Computed values

DFT (PBEsol) predicts that monoclinic Ag₂B₂S₂TeSe (space group C2) has an average electron effective mass of 0.31 m0. r2SCAN meta-GGA predicts that monoclinic InAlTe₂ (space group Cm) has an average electron effective mass of 0.31 m0. rVV10 gives triclinic C₃₄H₂₀F₄O₂ (space group P1̄) (external pressure of 4.5 GPa) (remark: doubtful) an average electron effective mass of 1.79 m0. r2SCAN+D3(BJ) predicts that triclinic C₆H₂B₂Cl₂Se₄ (space group P1̄) ((001) in-plane biaxial strain of -1%) has an average electron effective mass of 1.14 m0. HSE06+D3(BJ) predicts that C8H9NOS (space group P-1) (at 1.5 GPa) (remark: doubtful) has an average electron effective mass of 3.59 m0. r2SCAN meta-GGA predicts that triclinic SrAg₂SiS₃Se (space group P1) has an average electron effective mass of 0.27 m0. r2SCAN+D3(BJ) predicts that triclinic C₄H₅Cl₃O₃ (space group P1̄) (external pressure of 6 GPa) has an average electron effective mass of 2.08 m0. Experiment gives InS (orthorhombic, Pnnm) at ambient pressure an electron mass of 0.4 m_e. r2SCAN+D3(BJ) predicts that hexagonal InS (space group P6₃/mmc) (external pressure of 8 GPa) (remark: doubtful) has an average electron effective mass of 0.47 m0.